Computed values

r2SCAN+rVV10 run on Si(100)-(2×1), with one NH2 and one H on each dimer, and every NH2 on the same side of the row, MoCl5 adsorbed, 1.18 nm² cell (remark: includes a rearrangement of the surface; the adsorbed molecule has a nearly broken bond) finished: shortest distance from the molecule's Cl to the surface's Si = 2.12 Å, shortest distance from the molecule's Cl to the surface's H = 2.25 Å, elongation of the molecule's most stretched Mo-Cl bond on adsorption = 21 %
transition-state theory on r2SCAN+rVV10 run on pristine W(110), WOCl4 adsorbed on a full inhibitor layer of (dimethylamino)trimethylsilane (bound by SiMe3(NMe2) → SiC5H14N* + ½ H2; 2.0 per nm²), 1.48 nm² supercell, gas pressure 10 Pa (remark: not checked against measurements; with estimated vibrations) finished: log10 of the equilibrium fractional coverage by the intact molecule, ignoring reactions (400 °C) = 0.0
r2SCAN+rVV10 run on bare cubic TaN(100), distorted, reaction Ru(dmbd)(CO)3 → Ru(dmbd)(CO)2* + CO* (Ru(dmbd)(CO)3 = tricarbonyl(2,3-dimethylbutadiene)ruthenium), supercell area of 1.54 nm² (remark: not checked against measurements; a structure isn't fully relaxed; its electronic state is in doubt; the ideal slab's distortion is peculiar to this cell) finished: reaction energy (from the separated reactants to the adsorbed products, with the surface annealed) = -2.95 eV
HSE06-D3(BJ)//r2SCAN+rVV10 run on amorphous Al2O3 with 7.2 OH per nm², reaction O-H* + MoO2(acac)2 → O-MoO2(acac)* + Hacac (MoO2(acac)2 = bis(acetylacetonato)dioxomolybdenum) at a full inhibitor layer of acetic acid (bound by AcOH + OH* → C2H3O2* + H2O; 5.4 per nm²), 1.11 nm² cell (remark: not checked against measurements; one patch of a glass that a learned potential made; the inhibitors move aside, over an unknown barrier; the reference layer relaxed to a lower form; the slab has a lower form) finished: transition-state energy (relative to the separated reactants) = 1.78 eV, reaction energy (from the separated reactants to the adsorbed products) = 1.04 eV, reaction energy (from the separated reactants to the separated products) = 0.50 eV
transition-state theory on r2SCAN+rVV10 run on pristine Mo(110), reaction C4H9S* → C4H9* + S* at a full inhibitor layer of butanethiol (bound by BuSH → C4H9S* + ½ H2; 5.9 per nm²), supercell area of 1.54 nm² (remark: this method missed its lab check on layers' densities and losses; a structure isn't fully relaxed; the products may lie far above their lowest places; with estimated vibrations) finished: log10 of the reverse rate constant in s⁻¹ (250 °C) = 2.4
transition-state theory on rev-vdW-DF2//r2SCAN+rVV10 run on bare TiN(100) slab, tricarbonyl(trimethylenemethane)ruthenium adsorbed on a full inhibitor layer of dichlorodimethylsilane (bound by SiMe2Cl2 → SiC2H6Cl* + Cl*; 1.7 per nm²), 1.78 nm² supercell, gas pressure 10 Pa (remark: not checked against measurements; its electronic state is in doubt; with estimated vibrations) finished: log10 of the equilibrium fractional coverage by the intact molecule, ignoring reactions (250 °C) = -4.7
r2SCAN+rVV10 run on pristine Ru(0001), reaction HfCl4 → HfCl3* + Cl* at a full inhibitor layer of 1-octanethiol (bound by OctSH → C8H17S* + ½ H2; 5.7 per nm²), less one molecule per cell,, supercell area of 1.57 nm² (remark: the reference layer relaxed to a lower form) finished: reacting Hf-Cl distance at the transition state = 3.73 Å, reacting Hf-Ru distance at the transition state = 3.41 Å, reacting Cl-Ru distance at the transition state = 2.38 Å
r2SCAN+rVV10 run on methylated amorphous SiO2 (a model of SiOCH), with 2.8 Si-CH3 and 1.4 OH per nm², reaction [C7H18NO2Si]* + Ru(tmm)(CO)3 → [C7H18NO2Si]Ru(tmm)(CO)2* + CO (Ru(tmm)(CO)3 = tricarbonyl(trimethylenemethane)ruthenium) at a full inhibitor layer of (3-aminopropyl)triethoxysilane (bound by APTES + H* → SiC7H18NO2* + C2H6O; 0.7 per nm²), 1.45 nm² cell (remark: an unconfirmed saddle; one patch of a glass that a learned potential made; the slab may have a lower form) finished: Bader charge of the reacting N atom at the transition state = -1.04 e, Bader charge of the reacting Ru atom at the transition state = 0.89 e, Bader charge of the reacting C atom at the transition state = 1.06 e
transition-state theory on optB88-vdW//r2SCAN+rVV10 run on pristine Cu(110), reaction Ru(tmm)(CO)3 → Ru(tmm)(CO)2* + CO* (Ru(tmm)(CO)3 = tricarbonyl(trimethylenemethane)ruthenium) at a full inhibitor layer of aniline (bound by aniline → C6H6N* + ½ H2; 3.7 per nm²), less one molecule per cell,, 1.08 nm² supercell, gas pressure 10 Pa (remark: not checked against measurements; the inhibitors move aside, over an unknown barrier; the product can fall back, so it assumes a further step that takes 1 s; the top may be a constrained point on the way into the layer; with estimated vibrations) finished: log10 of the net rate per site in s⁻¹, ignoring competing reactions (150 °C) = -9.9, log10 of the net rate per site in s⁻¹, ignoring competing reactions (250 °C) = -10.7, log10 of the net rate per site in s⁻¹, ignoring competing reactions (350 °C) = -11.1
ωB97M-V//r2SCAN+rVV10 run on a-HfO2 (6.7 OH/nm²), tetrakis(tert-butoxo)hafnium adsorbed on a full inhibitor layer of ethanol (bound by EtOH + OH* → C2H5O* + H2O; 5.9 per nm²), less one molecule per cell,, supercell area of 1.19 nm² (remark: not checked against measurements; crowded by its periodic images; one patch of a glass that a learned potential made) finished: molecular adsorption energy (negative if bound) = -1.28 eV
transition-state theory on optB88-vdW//r2SCAN+rVV10 run on amorphous MoO3 surface bearing 4.1 OH groups per square nanometer, a model of the native oxide on Mo metal, reaction MoCl5 → MoCl4* + Cl* at a full inhibitor layer of acetic acid (bound by AcOH + OH* → C2H3O2* + H2O; 4.1 per nm²), 1.46 nm² supercell, gas pressure 10 Pa (remark: not checked against measurements; a product has no bond to the surface, and might desorb; a structure isn't fully relaxed; from a constrained structure, not a true saddle; may be too low, as electrons probably enter the slab's coarsely sampled conduction band; one patch of a glass that a learned potential made; the product can fall back, so it assumes a further step that takes 1 s; the reference layer relaxed to a lower form; the top may be a constrained point on the way into the layer; with estimated vibrations) finished: log10 of the net rate per site in s⁻¹, ignoring competing reactions (250 °C) = 0.7, log10 of the net rate per site in s⁻¹, ignoring competing reactions (400 °C) = -2.5, log10 of the net rate per site in s⁻¹, ignoring competing reactions (550 °C) = -4.5
transition-state theory on rev-vdW-DF2//r2SCAN+rVV10 run on bare C54-phase TiSi2(001), reaction RuCpEt(CO)2 → C9H9O2Ru* + H* (by C-H scission; RuCpEt(CO)2 = dicarbonyl(cyclopentadienyl)(ethyl)ruthenium), 1.57 nm² supercell, gas pressure 10 Pa (remark: this method missed its lab check on sticking probabilities; a bond of the adsorbed molecule is much longer than in the gas; includes a rearrangement of the surface; the slab has a lower form) finished: log10 of the rate constant of the reaction from the adsorbed state in s⁻¹ (250 °C) = 7.1